Calculated properties

Formula; Space group; Method; Shear modulus G [GPa]; E-modulus [GPa]
MoWMgN4; P2/m; r2SCAN; 216; 523
Ru4GaGe3; R3; r2SCAN+rVV10; 96; 249
ZnCd3Au4; P-3m1; r2SCAN; 20; 55
Ba2CeCd2As4; R-3m; r2SCAN; 30; 76
Sb2S3; R-3m; r2SCAN+rVV10; 22; 56
LaCo4Sn3Sb9; R3; r2SCAN+rVV10; 67; 163
CsKI2; P4/mmm; r2SCAN; 5; 13
2H-TaTe2; -; r2SCAN+rVV10; 23; 56
Ru4Mg3Th; R-3m; r2SCAN; 68; 174
Mg3Cd5Se16; R-3; r2SCAN+rVV10; 27; 70
ScWN2; P63/mmc; r2SCAN; 129; 338
In2Sc4O9; P-3c1; r2SCAN; 79; 208
ZrNbN; P4/nmm; r2SCAN; 104; 268
V2HfMgN4; P-3m1; r2SCAN; 169; 414
Ca2ZrN2; P-3m1; r2SCAN; 36; 94
ScPdO2; R-3m; PBEsol; 53; 143
Li2Ti5N7; C2/m; r2SCAN; 175; 420
B1 YTe; -; r2SCAN+rVV10; 26; 69
BeHfGe; P63/mmc; r2SCAN+rVV10; 115; 274
LiNaC12; Immm; r2SCAN; 107; 257
Bi2Hg2CaSrNa2; I-42d; r2SCAN+rVV10; 20; 50
HgKSbTe3; P21/c; r2SCAN; 9; 22
GaScSrBaO5; Cc; r2SCAN; 59; 151
Ti5Be4B8O26; I-4; r2SCAN+U; 132; 333
Al2InSb3; Imm2; r2SCAN+rVV10; 29; 73
Sn3TeS5; P31m; r2SCAN+rVV10; 20; 49
AlPdSi; F-43m; r2SCAN; 34; 93
Pt5Ge2; C2/c; r2SCAN; 55; 150
Au3ReTa2; P4/nmm; r2SCAN; 68; 186
BaS8; C2; r2SCAN; 7; 18
SnGeTe2; R3m; r2SCAN; 12; 30
Ge4Mo3N9; P63/mmc; r2SCAN; 72; 177